Computed values

Cs3RbK4Br8 [R-3m]
functional: r2SCAN+rVV10 shifted to the HSE06 gap
refractive index at 589 nm (across c): 1.64
refractive index at 589 nm (along c): 1.65

NdMoBO6 [P21/c]
functional: r2SCAN shifted to the HSE06 gap
refractive index at 589 nm (along b): 2.05
refractive index at 589 nm (at 37° from c): 2.05
refractive index at 589 nm (at 10° from a): 2.06

Ca3Cu2O4Cl2 [I4/mmm]
functional: r2SCAN shifted to the HSE06 gap
refractive index at 589 nm (across c): 2.42
refractive index at 589 nm (along c): 1.89

Cs2KSn2Br7 [I4/mmm]
functional: r2SCAN+rVV10 shifted to the HSE06 gap
refractive index at 589 nm (across c): 2.57
refractive index at 589 nm (along c): 2.30

Cs2CaP4O12 [I-4]
functional: r2SCAN shifted to the HSE06 gap
refractive index at 589 nm (across c): 1.58
refractive index at 589 nm (along c): 1.60

Cs3AcSb2O6 [P-3m1]
functional: r2SCAN+rVV10 shifted to the HSE06 gap
refractive index at 589 nm (across c): 1.96
refractive index at 589 nm (along c): 1.88

GeAsS [Pnna]
functional: r2SCAN+rVV10 shifted to the HSE06 gap
refractive index at 589 nm (along a): 3.15
refractive index at 589 nm (along b): 3.20
refractive index at 589 nm (along c): 3.07

Cs2UF6 [Immm]
functional: r2SCAN+U shifted to the HSE06 gap
refractive index at 589 nm (along a): 1.52
refractive index at 589 nm (along b): 1.53
refractive index at 589 nm (along c): 1.54

Ba2AuN [R-3m]
functional: r2SCAN+rVV10 shifted to the HSE06 gap
refractive index at 589 nm (across c): 3.68
refractive index at 589 nm (along c): 4.27

Ra2TiTaO6 [I4/mmm]
functional: r2SCAN+U shifted to the HSE06 gap
refractive index at 589 nm (across c): 2.28
refractive index at 589 nm (along c): 2.22

K2B10O14(OH)4·H2O [P-1]
functional: r2SCAN shifted to the HSE06 gap
refractive index at 589 nm (along a): 1.50
refractive index at 589 nm (at 4° from b): 1.52
refractive index at 589 nm (nearly perpendicular to the ab plane): 1.56

LiCuF3 [Cc]
functional: r2SCAN shifted to the HSE06 gap
refractive index at 589 nm (at 6° from a): 1.53
refractive index at 589 nm (nearly perpendicular to the ab plane): 1.58
refractive index at 589 nm (along b): 1.58

RhPoBr [C2/m]
functional: r2SCAN+rVV10 shifted to the HSE06 gap
refractive index at 589 nm (nearly perpendicular to the bc plane): 4.20
refractive index at 589 nm (at 4° from c): 4.50
refractive index at 589 nm (along b): 4.92

PuHI2 [R3m]
functional: r2SCAN+rVV10 shifted to the HSE06 gap
refractive index at 589 nm (across c): 2.28
refractive index at 589 nm (along c): 2.23

PbTiO3 [P21/c]
functional: r2SCAN shifted to the HSE06 gap
refractive index at 589 nm (along b): 2.35
refractive index at 589 nm (at 55° from a): 2.41
refractive index at 589 nm (at 32° from c): 2.43
measured: PbTiO3 (P4mm): refractive index = 2.793 (at 488 nm, in the basal plane, 298 K)

SbNSe [P21/c]
functional: r2SCAN+rVV10 shifted to the HSE06 gap
refractive index at 589 nm (along a): 2.32
refractive index at 589 nm (along b): 3.14
refractive index at 589 nm (perpendicular to the ab plane): 3.26

CsNaZrSe3 [Cmcm]
functional: r2SCAN+rVV10 shifted to the HSE06 gap
refractive index at 589 nm (along a): 2.38
refractive index at 589 nm (along b): 2.38
refractive index at 589 nm (along c): 2.71

NbS2Br2 [P-1]
functional: r2SCAN+rVV10 shifted to the HSE06 gap
refractive index at 589 nm (nearly perpendicular to the ab plane): 2.47
refractive index at 589 nm (at 58° from b): 2.64
refractive index at 589 nm (at 28° from a): 2.76

K3Li2IO6 [C2/m]
functional: r2SCAN shifted to the HSE06 gap
refractive index at 589 nm (nearly perpendicular to the bc plane): 1.64
refractive index at 589 nm (at 3° from c): 1.66
refractive index at 589 nm (along b): 1.66

Ca2CmSbO6 [Pc]
functional: r2SCAN shifted to the HSE06 gap
refractive index at 589 nm (nearly perpendicular to the ab plane): 1.92
refractive index at 589 nm (along b): 1.94
refractive index at 589 nm (at 7° from a): 1.95

C32H18F4 [P-1]
functional: r2SCAN+rVV10 shifted to the HSE06 gap
refractive index at 589 nm (at 46° from b): 1.59
refractive index at 589 nm (at 35° from c): 1.99
refractive index at 589 nm (at 43° from a): 2.69

MgAl2Si6O16 [P1]
functional: r2SCAN shifted to the HSE06 gap
refractive index at 589 nm (at 35° from a): 1.50
refractive index at 589 nm (at 23° from b): 1.51
refractive index at 589 nm (at 37° from c): 1.51

Mg2CdP2 [P3m1]
functional: r2SCAN shifted to the HSE06 gap
refractive index at 589 nm (across c): 3.54
refractive index at 589 nm (along c): 3.71

K2MnZr2S6 [C2/m]
functional: r2SCAN+rVV10 shifted to the HSE06 gap
refractive index at 589 nm (perpendicular to the ab plane): 2.33
refractive index at 589 nm (along a): 2.82
refractive index at 589 nm (along b): 2.88